La3ScP5 (space group P63/mcm) | r2SCAN | mean imaginary dielectric constant ε₂ due to interband transitions at wavelengths of 800 to 2500 nm 9.9
La2Ir3Al5 (space group Ibam) | r2SCAN | mean imaginary dielectric constant ε₂ due to interband transitions at wavelengths of 800 to 2500 nm 32
Fe1 Pt5 (space group P-62m) | r2SCAN | mean imaginary dielectric constant ε₂ due to interband transitions at wavelengths of 800 to 2500 nm 68
Ir1 Nb2 Pd2 (space group Immm) | r2SCAN | mean imaginary dielectric constant ε₂ due to interband transitions at wavelengths of 800 to 2500 nm 33
Ca5 Sn5 Zn2 (space group Immm) | r2SCAN | mean imaginary dielectric constant ε₂ due to interband transitions at wavelengths of 800 to 2500 nm 18
Mo1 Ni1 Si1 (space group Pnma) | r2SCAN | mean imaginary dielectric constant ε₂ due to interband transitions at wavelengths of 800 to 2500 nm 40
La3 Rh7 Sb4 (space group C2/m) | r2SCAN | mean imaginary dielectric constant ε₂ due to interband transitions at wavelengths of 800 to 2500 nm 37
Ag4 Pd3 Y2 (space group C2/m) | r2SCAN | mean imaginary dielectric constant ε₂ due to interband transitions at wavelengths of 800 to 2500 nm 28